r²SCAN predicts that In$_{2}$AlGaP$_{3}$As (Cm, no. 8) has a distance from aluminum to the closest atom in its first coordination shell of 2.394 angstrom and a longest Al–X distance (X = first-shell neighbor) of 2.456 angstrom. HISS gives CrPt5 (P-62m) (remark: not the ground state) a density of states within about 0.2 eV of the Fermi energy of 0.494 states/eV per atom, a spin polarization near E$_{F}$ of 27.82 % and a max. atomic spin moment m$_{s}$ of 3.594 μ_B. HSE06+D3(BJ) predicts that Sn2S3Se (P-1) (+1.6% biaxial strain in the (100) plane) has a calculated band gap of 1.4 eV. PET-MAD-S 1.6 (machine-learned potential) gives Cs$_{2}$HgSe (cesium mercury selenide) (Fm$\bar{3}$m, no. 225) (remark: without LO-TO splitting) a highest phonon wavenumber at q = 0 (without LO–TO splitting) of 76 cm⁻¹. r²SCAN gives TiSnS2Te2 (C2) a frequency of the lowest Γ-point optical mode (negative values denote imaginary frequencies) of 25.83 cm⁻¹. PET-OMat-S (machine-learned potential) predicts that Nb$_{5}$Ge (niobium germanide) (Cmmm, no. 65) has a formation energy of -0.2 eV/atom. r2SCAN0 predicts that Mg2CdZnTe2Se2 (Pmm2) has a calculated band gap of 3.1 eV. optB88-vdW gives CsInW$_{2}$O$_{8}$ (cesium indium tungsten oxide) (P$\bar{3}$m1, no. 164) (ε$_{biax}$ = -2% in the (10$\bar{1}$0) plane) a calculated band gap of 4.7 eV.